Computed values

Compound	Symmetry	Functional	Result
hexagonal CaGe3Nb	P63/mmc	r2SCAN	V/N 20.4 Å^3/atom
tetragonal Cd2Cl2F5Rb3	I4/mmm	r2SCAN	pressure derivative of the band gap 62.5 meV/GPa; calculated band gap volume deformation potential -2.21 eV; calculated change in the smallest direct energy gap per unit volumetric strain -2.50 eV; bulk modulus B 35.3 GPa